Formula, Symmetry, Case, Theory, Misfit strain for the best simple lattice match to Si(111) [%], in-plane strain for the best match to the Si(111) substrate without symmetry breaking [%], in-plane strain for the best simple symmetry-conserving match to the silicon (111) substrate [%], MCIA on the silicon (111) substrate for mismatch up to 2% [Å²]
beryllium sulfide, No. 186, substrate: Si(111), r2SCAN+rVV10, 12.0, 3.0, 12.0, 90